Calculated properties

TiSi2O6 [C222, orthorhombic], -2.4% axial strain along [010] at fixed cross-section
functional: HSEsol
computed energy band gap: 5.97 eV

ZrNb2Mo3N6 [P3m1]
functional: GGA-PBEsol
average DOS within approximately ±0.4 eV of the Fermi level: 0.375 states/eV per atom

Ge2CO6 [C222, orthorhombic]
functional: r2SCAN+D3(BJ)-ATM
cell volume per atom: 12.9 Å³ per atom

PtPdGeSi [P4mm]
functional: GGA-PBE
avg. Fermi velocity vF: 8.107 10⁵ m/s